Computed values

According to PBEsol on HSE06 geometries, a Si dangling bond (backed by three Si, a model of the Pb1 centre) (charge +1; 1.4 Å into the Si from the interface; nearest its centre are Si at 0.0 Å, Si at 2.3 Å and Si at 2.3 Å) in a stack of SiO2 on Si(001) (model 3) (remark: atoms' shifts narrowly missed their lab check; one small model of the interface) has an initial-state Si 2p binding-energy shift caused by the defect (mean over 2 atoms 3.9 Å from the defect's centre, the 3rd highest in value of 3 sorts there) of 0.28 eV, a defect-induced initial-state Si 2p binding-energy shift for one atom 3.9 Å from the defect center (2nd highest value among 3 site types at that distance) of 0.33 eV and a defect-induced initial-state Si 2p binding-energy shift for one atom 3.9 Å from the defect center (highest value among 3 site types at that distance) of 0.41 eV.